DFT results

Task: estimate the DFT (r2SCAN) result for an O atom (bonded to 1 Ga and 3 Zn; 3.39 Å from the defect) at an O vacancy (charge +2; the missing O was bonded to 4 Zn; nearest metals Zn at 1.9 Å, Zn at 2.4 Å, Zn at 2.7 Å, Zn at 2.8 Å and Ga at 3.1 Å) in Ga-Zn-O in the amorphous phase (Ga:Zn at. ratio 1:5) (remark: not checked against measurements; a learned potential made the glass; includes a lasting rearrangement of the glass; without the cell's charged background, about 0.2 eV higher per unit of positive charge; with the core hole its sign may differ).
Answer: O 1s binding energy shift in the initial-state approximation, relative to the O mean in the pristine film 0.08 eV and O 1s BE shift (initial state only, same atom, defective minus pristine) 0.23 eV

Task: estimate the hybrid DFT (HSE06) result for Nb_Zr in monoclinic zirconium(IV) oxide [P21/c] (remark: this method missed its lab check).
Answer: highest stable charge state 1 e and minimum stable charge q_min -1 e

Task: estimate the ωB97M(2)//PBE0-D3(BJ) result for the gas-phase reaction Rh(EtCp)(C2H4)2 + H2 → RhH(C2H4)2 + EtCpH (remark: not checked against measurements; the saddle lies below the separated products; oxidative addition wasn't searched).
Answer: one-step activation enthalpy at 298 K relative to the separated reactants 186.4 kJ mol⁻¹

Q: What does r2SCAN-D4//ωB97X-D3(BJ) give for the vapor-phase oxidative addition (OA) step IrH(PF3)3 + H2 → IrH3(PF3)3 (remark: the same calculation in ωB97M-V missed its lab check on transition metals' reaction enthalpies)?
A: The molar reaction enthalpy ΔrH at T = 298 K is -123.0 kJ mol⁻¹.